Calculated properties

In4SbP3 (Pm-3m), on the lattice of In4SbAs3 | DFT-PBEsol | computed band gap: 0.00 eV
As1 Br2 Cl4 Na1 Rb2 (No. 139), cell parameters taken from Cs₂NaAsBr₂Cl₄ | DFT-HSE06 | computed band gap: 3.62 eV
Pb5 S5 Sn1 Te1 (No. 156), (112̄0) plane strained biaxially by -3%, remaining dimensions unchanged | M06-SX | computed band gap: 0.00 eV
Ca1 Sn2 (No. 11) | HISS | computed band gap: 0.00 eV
Al1 B1 N1 P1 (No. 156), (0001) plane strained biaxially by +1.5% | AM05 | computed band gap: 1.24 eV
Cd1 Ga1 In1 Se2 Te2 (No. 5), P = 3 GPa | DFT-PBEsol | computed band gap: 0.94 eV
Au1 Ba1 Cu1 Zn1 (No. 160) | AM05 | computed band gap: 0.00 eV
SO₃ (sulfur trioxide) (No. 14) | HSE06+D3(BJ) | computed band gap: 7.78 eV
CaIr2SiSn (I4mm) | DFT-HSE06 | computed band gap: 0.00 eV
Au1 La2 Li1 O2 Te2 (No. 115), cell parameters taken from LiLa₂AuO₂Se₂ | DFT-HSE06 | computed band gap: 2.22 eV
As1 I3 Zn3 (No. 6) | DFT-PBEsol | computed band gap: 1.43 eV
CsRbTe2 (Pmc21), +2% biaxial strain in the (001) plane, other dimensions held | DD-r2SCANH | computed band gap: 2.46 eV
P2 Pb1 Zn1 (No. 115) | DFT-HSE06 | computed band gap: 0.29 eV
AuIn3As2Te2 (P-4m2) | DFT-HSE06 | computed band gap: 0.16 eV
Cs3 F1 I2 (No. 164), cell parameters taken from Cs₃FBr₂ | DFT-HSE06 | computed band gap: 5.16 eV
Mo1 Nb1 (No. 227), cell parameters taken from TaNb | TM | computed band gap: 0.00 eV
Ga2 Pd1 Pt1 Sr1 (No. 119) | DFT-HSE06 | computed band gap: 0.00 eV
ZrCu4Ga (F-43m) | r2SCAN+rVV10 | computed band gap: 0.00 eV
Bi1 Li1 Ru1 Zr1 (No. 216), cell parameters taken from LiZrRuSb | DFT-r2SCAN | computed band gap: 1.18 eV
Ga2 La1 Pd2 Sc1 (No. 164) | PBEsol+SOC | computed band gap: 0.00 eV
MgAgAl4 (C2/m), +0.8% biaxial strain in the (001) plane | DFT-HSE06 | computed band gap: 0.00 eV
Ag2CuPSe4 (I-4) | r2SCAN+D3(BJ) | computed band gap: 0.68 eV
Al2 B3 P5 (No. 44) | SCAN0 | computed band gap: 1.77 eV
Al5 As1 In1 Sb5 (No. 156), (112̄0) plane strained biaxially by -1.5% | DFT-HSE06 | computed band gap: 1.15 eV
B2 Ga1 In1 N4 (No. 38), uniaxially strained by +3.6% along [010] | DFT-PBEsol | computed band gap: 1.68 eV
C1 Si7 (No. 115), (001) plane strained biaxially by +0.5% | DFT-PBEsol | computed band gap: 0.00 eV
Bi1 F2 O6 S2 Sb1 (No. 6) | WC | computed band gap: 3.23 eV
LuCu4In (F-43m), +1.2% biaxial strain in the (001) plane | DFT-r2SCAN | computed band gap: 0.00 eV
Al1 Ga2 In2 P5 (No. 119), cell parameters taken from In₂Ga₂AlAs₅ | SCAN0 | computed band gap: 2.25 eV
Ca₂SiO₄ (dicalcium silicate) (No. 55) | DFT-PBEsol | computed band gap: 3.36 eV
rock salt sodium bromide, under +2.25% shear between [110] and [001] | r2SCAN+D3(BJ)-ATM | computed band gap: 5.01 eV; vs experiment: unstrained NaBr (NaCl structure, Fm-3m): band gap 7.5 eV
BaSn3Te4 (Cmmm) | DFT-PBEsol | computed band gap: 0.26 eV